Compound  Symmetry  System  Functional  Remark  Result
Cd₄SSe₂Te  P4̄m2, #115  at 4 GPa  PET-OMAD-S (machine-learned potential)  -  volume 26.8 Å3/atom
AlBP2  P3m1  -1% uniaxial strain along [11-20]  PBEsol on HSE06 bands + spin-orbit coupling  doubtful  average electron mobility perpendicular to the stress at 300 K 880.4 cm² V⁻¹ s⁻¹